Calculated properties

HSE06 gives the neutral Va_Ru defect in Mo2CrRuN4 (space group P3m1) (calculated in a cell of 32 atoms) a density of states within about 0.4 eV of the Fermi level of 0.314 states/eV per atom.

r2SCAN gives cubic perovskite SrNiO3 a lattice constant a of 3.804 Å.

DD-r2SCANH gives Mg2SnSiN4 (space group P2221) a theoretical widest gap near the Fermi level of 4.002 eV and a theoretical gap between filled and empty levels of 4.002 eV.

MS0 gives a (100)-oriented surface of BaZnAlSi2 (space group I-4m2) (thickness t = 6.7 Å) (remark: doubtful: it includes the strain energy of another functional's geometry) a surface energy of 0.67 J/m².

MS2 predicts that In2Ga3BAs6 (space group Pm) has a median energy of the optical transitions of 3.902 eV.

PET-MAD-S 1.6 (machine-learned potential) predicts that a neutral Rh vacancy in a sheet of Nb2RhS6 (45-atom cell, from the pure elements) has a formation energy of 2.70 eV.

r2SCAN gives YLuS3 (space group Cmcm) a hole mass (harmonic mean over directions) of 0.624 m_e.

r2SCAN+D3(BJ) predicts that a neutral Hf vacancy (site 3 of 4) in Hf4SnSe9Te (space group Cm) (30-atom cell) (remark: doubtful: the cell, or its vacuum, may be too small for this result) has a mean outward shift of the defect site's first shell of neighbours of 0.141 Å and a largest shift of a host atom of 0.716 Å.

SOGGA11 gives GaCuO2 (space group Cmcm) a theoretical band gap of 1.04 eV. Measurements on GaCuO2 (delafossite) find an optical gap of 3.6 eV (direct absorption edge).

HSE06 gives Hf substituting for Zr in ZrPtGa (space group P-62c) (1 in 12) a substitution energy of 0.11 eV.

HSE06 predicts that 1T-NbSe2 (space group P-3m1) has a density of states within about 0.4 eV of the Fermi level of 0.460 states/eV per atom.

r2SCAN predicts that Ta3NbCo2Si4 (space group C2) has a transverse speed of sound in a polycrystal of 3.737 km/s and an elastic Debye temperature of 513.9 K.

PBEsol predicts that the Pb_Sn defect in D019 Ti3Sn (space group P63/mmc) (sublattice concentration 1/6) has a density of states within about 0.4 eV of the Fermi level of 1.222 states/eV per atom.

HISS+SOC gives a (100)-oriented surface of Al5P2As3 (space group C2) (thickness t = 8.8 Å) a theoretical smallest direct gap of 1.169 eV.

r2SCAN gives the Ba_La defect (13-fold site) in Mg3La4Y (space group P4/mmm) (sublattice concentration 1/16) a density of states within about 0.4 eV of the Fermi level of 1.152 states/eV per atom.

PBEsol gives the neutral Va_Ir defect (site 3 of 3) in Ir3NiSi2 (space group P-4m2) (calculated in a cell of 24 atoms) a density of states within about 0.4 eV of the Fermi level of 0.625 states/eV per atom.